First-principles data

isolated neutral P–Co diatomic system, projectile: Co, target: P at rest, energy: lab frame, scattering: classical, potential: repulsive part, state: lowest found / scalar-relativistic r²SCAN (remark: not checked against measurements) / S<sub>n</sub>(E = 290 eV) 370 eV Å² / S<sub>n</sub>(E = 871 eV) 686 eV Å² / S<sub>n</sub>(E = 2903 eV) 1160 eV Å² / S<sub>n</sub>(E = 8708 eV) 1610 eV Å²
ZrB<sub>2</sub> in P6/mmm, neutral zirconium-site vacancy, element-rich limits at μ<sub>i</sub> = μ<sub>i</sub>(pure element) or where a vacancy formation energy reaches zero, other compounds neglected / DFT-r2SCAN (remark: not checked against measurements; may not be converged with the cell's size) / energy of formation at Zr-rich chemical potentials 5.22 eV / energy of formation at B-rich chemical potentials 2.02 eV
reaction Ni(acac)2* → Ni(CH3C(O)CC(CH3)O)(acac)* + H* on Al/Ni-terminated NiAl(110) precovered with 12.2 Al per nm², 1.64 nm² cell, acac: acetylacetonate / harmonic transition-state theory on r²SCAN+rVV10//rev-vdW-DF2 (remark: the same calculation in rev-vdW-DF2 missed its lab check on clean surfaces' barriers; an adsorbed state may be short-lived; may be too fast, as any rise to the separated fragments isn't counted) / 200 °C forward rate constant, log10(k/s⁻¹) -0.1 / 300 °C forward rate constant, log10(k/s⁻¹) 2.2 / 400 °C forward rate constant, log10(k/s⁻¹) 3.9
clean Ru(0001), band of the Ru-N stretch of NH bonded to C and Ru (one mode per cell) at the reacting site after the step aniline → NHPh* + H* (aniline dissociates at a bond to H), cell area 1.0 nm² / DFT-PBEsol (remark: the product may have lower forms) / d<sub>avg</sub> of the bonds involved in the stretching mode 2.090 Å
gas-phase ion-pair formation e⁻ + Hdmpd → CH3C(CH)CH3⁺ (rearranged) + CH3CCH2⁻ + e⁻, parent molecule: 2,4-dimethyl-1,3-pentadiene / r²SCAN-D4//ωB97X-D3(BJ) (remark: not checked against measurements) / E<sub>th</sub> (thermochemical, 0 K) 11.01 eV
reactant-complex minimum on the gas-phase potential energy surface for MoCl<sub>5</sub> + Si(OH)<sub>2</sub>(OSiH<sub>3</sub>)<sub>2</sub> → Mo(OSi(OH)(OSiH<sub>3</sub>)<sub>2</sub>)Cl<sub>4</sub> + HCl, doublet; second reactant: a molecular model of a geminal silanol; surface modeled: silica / ωB97X-D3(BJ) / Mo–Cl distance (bond broken in the reaction) 2.29 Å / Mayer bond order of the Mo–Cl bond broken in the reaction 1.12 / H–O distance (bond broken in the reaction) 0.97 Å / Mayer bond order of the H–O bond broken in the reaction 0.90 / r_Mo–O (bond formed during the reaction) 2.23 Å / Mayer bond order of the Mo–O bond formed in the reaction 0.30
missing O atom with 2 F atoms added, near the boundary of amorphous HfO<sub>2</sub> on amorphous InGa<sub>3</sub>Zn<sub>2</sub>O<sub>8</sub>, in the amorphous HfO<sub>2</sub>, 5.8 Å away from interface 1 / DFT-r2SCAN (remark: one site in one model; a lower structure may be missing; not checked against measurements) / energy of reaction for passivation, atoms referenced to F<sub>2</sub> molecules, Fermi energy at midgap of a-InGa<sub>3</sub>Zn<sub>2</sub>O<sub>8</sub> (negative = exothermic) -5.59 eV / passivation energy by reaction with 2 HF molecules and release of H<sub>2</sub>, negative if exothermic, Fermi level at midgap of amorphous InGa<sub>3</sub>Zn<sub>2</sub>O<sub>8</sub> 0.04 eV
lanthanum-doped TiO<sub>2</sub> anatase with interstitial lithium (2 La in place of Ti and 2 Li_int in 8 formula units), most stable of the configurations tested, unstressed P-1 structure, axes as in ideal anatase with a ≤ b, single-domain constant-strain values at 0 K / r²SCAN+rVV10 with PBEsol's Born charges and ε∞ (remark: this method missed its lab check; the anatase cell is partly reconstructed) / smallest principal value of the zero-frequency dielectric tensor 27.7 / intermediate principal static relative permittivity 38.4 / largest principal component of the total (electronic + ionic) static dielectric tensor 59.0
F_Ti in Al<sub>3</sub>Ti(110) (Al-terminated, site depth 4.0 Å), F displaced from the lattice site after relaxation / r²SCAN+rVV10 on rescaled rev-vdW-DF2 geometries (remark: the same calculation in rev-vdW-DF2 missed its lab check on pure metals) / formation energy of substitutional F on the Ti site relative to HF(g) − 1/2 H<sub>2</sub>(g) and Ti(s) 1.86 eV
H-terminated Si<sub>0.5</sub>Ge<sub>0.5</sub>(100)-(2×1) (one H per dimer atom), reaction Si-H* + Ge2H6 → Si-GeH2(GeH3)* + H2, surface cell area 1.22 nm², p = 10 Pa / transition-state theory on HSE06-D3(BJ)//r²SCAN+rVV10 (remark: r2SCAN+rVV10 missed its lab check on sticking probabilities; one random arrangement of the alloy; with estimated vibrations) / base-10 logarithm of the unimolecular rate constant from the adsorbed state in s⁻¹ at 250 °C -7.8
hexagonal InN, magnesium dopant on an indium site, in the q = -1 charge state / DFT-HSE06 / smallest eigenvalue of the on-site force-constant matrix of Mg 9.5 eV/Å² / on-site force constant of Mg along the intermediate principal axis 10.1 eV/Å² / Mg self-force constant along the stiffest principal axis 10.1 eV/Å²
InGaZnO<sub>4</sub> with an amorphous structure, Zn atom (neighbours O at 2.02, 2.04, 2.06, 2.18 and 2.19 Å; nearest metal In at 3.01 Å; 2.25 Å from the defect) at interstitial H (charge +1; as a hydroxyl; nearest metals Zn at 2.2 Å, In at 2.6 Å, Ga at 2.7 Å, In at 2.8 Å and Ga at 2.9 Å) / DFT-r2SCAN (remark: such values missed their lab check; a learned potential made the glass) / zinc-67 quadrupolar coupling C_Q -14.7 MHz / EFG asymmetry parameter η 0.67
interstitial hydrogen near the Si<sub>4</sub>O<sub>5</sub>N<sub>2</sub>/Si(001) heterointerface, 2.5 Å into the Si from interface 2, bonded to 2 Si at charge +1, bonded to 1 Si at charge -1, Fermi level at the VBM of Si, against H2 molecules / DFT-HSE06 (remark: one site in one model; not checked against measurements) / E^f (q = 0) 1.33 eV
V_O in a-In-Ga-Zn-O (In:Ga:Zn = 2:1:1), simulation cell of 171 atoms, sample ID 1, Fermi level at the conduction band bottom, energies vs. ½O<sub>2</sub> / DFT-HSE06 (remark: a learned potential made the glass; not checked against measurements) / formation energy of the energetically most favourable site, charge 0 2.45 eV
LiTaO3 in R3c, LiNbO3-type structure, in uniaxial strain normal to (11-20), lateral lattice held / DFT-r2SCAN / normal stress σ along the in-plane [1-100] direction at the highest point of the stress-strain curve (σ > 0 in tension) 1.57 GPa / tension-positive in-plane direct stress at right angles to [1-100] at the highest stress reached 3.46 GPa / minimum Li–O distance at maximum stress among atoms that are neighbors in the unstrained crystal 2.1 Å / length of the longest original Li–O bond at the stress maximum 2.52 Å / minimum Ta–O distance at maximum stress among atoms that are neighbors in the unstrained crystal 1.9 Å / length of the longest original Ta–O bond at the stress maximum 2.20 Å
oxygen vacancy near the HfO<sub>2</sub>/Si(001) interface, 1.1 Å into the amorphous HfO2 from interface 1, the upper (001) face of Si against HfO2, total charge +1, reaction: H in the O vacancy → the vacancy + H on a nearby anion / DFT-r2SCAN (remark: one path at one site in one model; not checked against measurements) / ΔE‡ (forward) 1.51 eV